Al₂WO₆ (P4₂/mnm, #136), partner: Ag(001), face: (1 0 0) | DFT-r2SCAN | work of adhesion to Ag(001) by r2SCAN: 0.59 J/m² | wetting ratio with Ag(001) by r2SCAN: 0.29 | energy of the interface with Ag(001) by r2SCAN: 1.90 J/m²